First-principles data

Q: What does RPBE give for O (interstitial) at a grain boundary in NiAl (CsCl prototype, asymmetric Σ75, (3 -4 0)/(2 -11 10), 52.2°) (site at rank 100 of 141 in descending stability according to a machine-learned interatomic potential, solute atoms per area 0.81 nm⁻²) (remark: not checked against measurements; counted from an added atom in the bulk, though it's lower there on a host's site; may depend on the cell's size)?
A: The segregation energy from an interstitial site in bulk NiAl (negative if bound) is -0.20 eV.